Simulation summary

GGA-PBEsol predicts that Nb2AsP in Pc has a density of states within about 0.4 eV of the Fermi energy of 0.262 states/eV per atom and an energy relative to the Cc ordering of 13.17 meV/atom.